Ta$_2$C (ditantalum carbide) (space group P$\bar{3}$m1), Pt replacing C (Pt$_{\mathrm{C}}$); optB86b-vdW on r2SCAN geometries (remark: not checked against measurements); dissolution energy of Pt with bulk Pt and diamond as reference states: 6.32 eV
undercoordinated Si atom with two Si neighbours and one O neighbour near the interface of a La-doped HfO$_2$/SiO$_2$ stack on Si(001), 0.4 Å into the Si from interface 4, the lower (001) face of Si against SiO2, total charge 0, reaction: Si• + H2 → Si-H + H; LC-ωPBE (remark: one path at one site in one model; the same calculation in HSE06 missed its lab check); asymptotic reaction energy (separated reactants to separated products): 0.77 eV
F/a-HfO$_2$ at 6.7 F atoms nm⁻², surface Hf atom (bonded to 6 O, and to Cl of the adsorbate; 3.9 Å below the adsorbate-free surface's top heavy atom) beside intact adsorbed TiCl4, at a coverage of 0.84/nm²; r2SCAN on r2SCAN+rVV10 geometries (remark: one small patch, and a learned potential made the glass; the surface is metastable, as it has a lower form; a bond of the surface opens); Bader effective charge of hafnium in the ground state: 2.62 e; Bader charge on Hf in the core-hole state, including the charge of the hole: 2.73 e
amorphous GaZnO_x (Ga/Zn = 1/1), O atom (bonded to 4 Zn at 1.88 to 2.02 Å), non-defective cell, melt-quench realization 5; HSE06 on r2SCAN geometries (remark: such values missed their lab check; a learned potential made the glass); ¹⁷O quadrupole coupling constant (C_Q): 3.58 MHz
clean Ge(100)-p(2×2) surface with asymmetric dimers, S atom (in SH; bonded to H, and to Ge of the surface) of the adsorbed product of the step H2S → SH* + H* (H2S dissociates at a bond to H), at a coverage of 0.78/nm²; HSE06 ΔSCF on r2SCAN+rVV10 geometries (remark: its lab check passed, but had no case like this; the product may have lower forms); S 2p3/2 core ionization energy (relative to the vacuum level of the surface with no adsorbate, calibrated using one experimental peak): 166.73 eV
protolytic elimination of HF from AlF$_3$ + PH$_3$ to form Al(PH$_2$)F$_2$ in the gas phase; ωB97M-V//ωB97X-D3(BJ); Eckart tunnelling correction κ for the highest-energy TS at 100 °C: 1; Eckart tunnelling correction κ for the highest-energy TS at 200 °C: 1; Eckart tunnelling correction κ for the highest-energy TS at 300 °C: 1; Eckart tunnelling correction κ for the highest-energy TS at 400 °C: 1
a-InGaZnO (In:Ga:Zn = 1:3:6), Zn atom (bonded to 4 O; 2.86 Å from the defect) at an O vacancy (charge +2; the missing O was bonded to 4 Zn; nearest metals Zn at 2.1 Å, Zn at 2.6 Å, Zn at 2.8 Å, Zn at 2.9 Å and Ga at 3.5 Å); HSE06 on r2SCAN geometries (remark: such values missed their lab check; a learned potential made the glass); ⁶⁷Zn quadrupolar coupling constant C_Q: 35.8 MHz
elementary step cyclo[CCCH$_2$CHCHCHCHCH]* + O* -> cyclo[CCCH$_2$CHCCHCHCH]* + OH* on the Rh(100) surface; rev-vdW-DF2 (remark: this method missed its lab check); energy barrier measured from the isolated adsorbed reactants: 1.36 eV
SiC (carborundum) (space group P6$_3$mc), Mo_Si at a 90° Si-core Shockley partial on the (0001) basal plane, 4H polytype, Burgers vector 1/3⟨1-100⟩, line along ⟨11-20⟩, glide plane (0001), core structure: glide set, with the single-period reconstruction, one defect per 12.3 Å of line; HSE06 on r2SCAN geometries (remark: not checked against measurements); bulk defect level (0/-1) above E$_v$: 3.08 eV
zinc-blende GaAs (space group F-43m), interstitial N, charge 0, C2v symmetry, local vibrational mode: the 2nd highest of 3; r²SCAN; mode frequency (harmonic): 685 cm-1; harmonic frequency calculated in the 64-atom host supercell with one k-point: 688 cm-1; harmonic LVM frequency (defect nitrogen as ¹⁵N instead of ¹⁴N): 664 cm-1
C on Si's site with added H near the interface of nitrided SiO2 on the polar faces of 4H-SiC, interface 1 of nitrided SiO$_2$ on Si-face 4H-SiC (0001), 5.8 Å into the 4H-SiC; HSE06 (remark: one site in one model; this method missed its lab check); Fermi level above the 4H-SiC VBM at which charge states +1 and 0 have equal formation energy: 1.46 eV; Fermi level above the 4H-SiC VBM at which charge states 0 and -1 have equal formation energy: 2.68 eV
Σ11 (113)[1-10] symmetric tilt grain boundary in fluorite NiSi2, loading along the GB normal at 0 K, no Poisson relaxation, 42-site bicrystal cell, narrowest dimension 3.8 Å, GB separation 12 Å, cutoff 450 eV, strain from clean bicrystal length L$_0$, σ > 0 in tension; RPBE (remark: a rearranged structure's, as it has already given way in part); normal stress σ at a strain of 13.5%: 16.1 GPa; normal stress σ at a strain of 14.25%: 16.2 GPa